Relaxed structures from a DFT study of MgCp2 adsorbed on bare Co(0001)

They can include metastable forms and reference structures, such as a clean host or a free molecule. Learned potentials proposed many of the starting structures, and made any amorphous part.

A slab (C10Co64H10Mg, net moment 115.5 μB), relaxed in r2SCAN+rVV10 with the first 32 atoms held:
85
Lattice="9.8533 0 0 -4.9267 8.5332 0 0 0 27" pbc="T T F"
Co 0 1.422 5
Co 2.463 1.422 5
Co 4.927 1.422 5
Co 7.39 1.422 5
Co -1.232 3.555 5
Co 1.232 3.555 5
Co 3.695 3.555 5
Co 6.158 3.555 5
Co -2.463 5.689 5
Co 0 5.689 5
Co 2.463 5.689 5
Co 4.927 5.689 5
Co -3.695 7.822 5
Co -1.232 7.822 5
Co 1.232 7.822 5
Co 3.695 7.822 5
Co 1.232 0.711 7.001
Co 3.695 0.711 7.001
Co 6.158 0.711 7.001
Co 8.622 0.711 7.001
Co 0 2.844 7.001
Co 2.463 2.844 7.001
Co 4.927 2.844 7.001
Co 7.39 2.844 7.001
Co -1.232 4.978 7.001
Co 1.232 4.978 7.001
Co 3.695 4.978 7.001
Co 6.158 4.978 7.001
Co -2.463 7.111 7.001
Co 0 7.111 7.001
Co 2.463 7.111 7.001
Co 4.927 7.111 7.001
Co -0.021 1.438 9.038
Co -1.298 3.58 9.046
Co -2.504 5.715 9.038
Co -0.045 5.713 9.049
Co 4.882 5.71 9.035
Co 3.642 7.83 9.027
Co -1.275 7.859 9.048
Co 4.871 1.436 9.1
Co 2.396 1.453 9.129
Co 7.332 1.472 9.082
Co 1.212 3.584 9.057
Co 3.653 3.554 9.085
Co 6.12 3.573 9.094
Co 2.413 5.716 9.054
Co -3.744 7.867 9.086
Co 1.19 7.865 9.07
Co 8.611 0.7 10.903
Co -0.059 2.88 10.905
Co -2.497 7.101 10.947
Co 3.627 0.716 11.021
Co 4.931 2.871 11.023
Co -1.258 4.99 10.982
Co 1.186 4.999 10.977
Co 3.654 4.996 10.96
Co 6.113 5.044 10.955
Co -0.04 7.132 10.962
Co 2.43 7.131 10.977
Co 4.876 7.131 10.974
Co 6.159 0.722 11.054
Co 2.391 2.88 11.103
Co 1.16 0.703 11.184
Co 7.361 2.868 11.154
H 3.63 0.848 12.851
H 4.9 2.88 12.854
C 2.591 1.238 12.99
C 5.924 2.502 13.088
Mg -0.81 1.854 13.177
H 2.984 3.425 13.434
H 5.558 0.311 13.493
H -3.266 7.81 13.547
C 1.635 0.356 13.609
C 2.367 2.547 13.566
H 6.848 4.476 13.607
C 6.124 1.211 13.696
C 6.834 3.403 13.74
C 0.881 1.102 14.54
C 1.316 2.453 14.485
C 7.128 1.323 14.659
C 7.556 2.684 14.71
H 0.957 3.268 15.099
H 7.469 0.521 15.301
H 0.189 0.68 15.26
H -1.619 3.116 15.435

A slab (C10Co64H10Mg, net moment 115.2 μB), relaxed in r2SCAN+rVV10 with the first 32 atoms held:
85
Lattice="9.8533 0 0 -4.9267 8.5332 0 0 0 27" pbc="T T F"
Co 0 1.422 5
Co 2.463 1.422 5
Co 4.927 1.422 5
Co 7.39 1.422 5
Co -1.232 3.555 5
Co 1.232 3.555 5
Co 3.695 3.555 5
Co 6.158 3.555 5
Co -2.463 5.689 5
Co 0 5.689 5
Co 2.463 5.689 5
Co 4.927 5.689 5
Co -3.695 7.822 5
Co -1.232 7.822 5
Co 1.232 7.822 5
Co 3.695 7.822 5
Co 1.232 0.711 7.001
Co 3.695 0.711 7.001
Co 6.158 0.711 7.001
Co 8.622 0.711 7.001
Co 0 2.844 7.001
Co 2.463 2.844 7.001
Co 4.927 2.844 7.001
Co 7.39 2.844 7.001
Co -1.232 4.978 7.001
Co 1.232 4.978 7.001
Co 3.695 4.978 7.001
Co 6.158 4.978 7.001
Co -2.463 7.111 7.001
Co 0 7.111 7.001
Co 2.463 7.111 7.001
Co 4.927 7.111 7.001
Co -0.03 1.407 9.013
Co 1.204 3.595 8.993
Co 3.663 3.584 9.033
Co 1.197 7.843 9.036
Co 3.641 7.84 9.048
Co 2.412 1.429 9.117
Co 4.869 1.435 9.054
Co 7.352 1.471 9.062
Co -1.315 3.607 9.066
Co 6.125 3.579 9.099
Co -2.493 5.735 9.12
Co -0.058 5.694 9.069
Co 2.422 5.715 9.072
Co 4.907 5.7 9.053
Co -3.741 7.861 9.094
Co -1.268 7.86 9.073
Co -0.018 2.839 10.8
Co 6.133 0.722 10.94
Co 2.438 2.92 10.946
Co 4.862 2.852 10.944
Co -0.007 7.091 10.934
Co 8.597 0.737 10.964
Co 1.205 4.963 11.008
Co 3.664 4.999 10.99
Co 2.425 7.125 10.991
Co 4.859 7.101 10.951
Co -2.502 7.199 10.998
Co 3.664 0.76 11.1
Co 7.375 2.839 11.113
Co 6.143 4.995 11.058
Co 1.171 0.765 11.188
Co -1.233 4.976 11.153
H -2.583 7.219 12.834
H 6.262 4.963 12.92
C -2.552 8.331 12.947
C 7.212 4.369 12.978
Mg 0.819 2.905 13.094
H 4.579 0.109 13.307
C 3.565 0.468 13.437
H 6.296 2.356 13.391
C 7.168 2.994 13.435
C -1.454 4.954 13.546
C 1.252 0.402 13.625
H -1.223 6.006 13.607
H -4.656 8.486 13.687
C -1.573 2.771 14.268
C -0.822 3.964 14.347
C 3.172 1.45 14.354
C 1.772 1.397 14.508
H 8.477 1.85 14.802
H 3.84 2.114 14.886
H -0.026 4.176 15.057
H 1.211 1.873 15.309
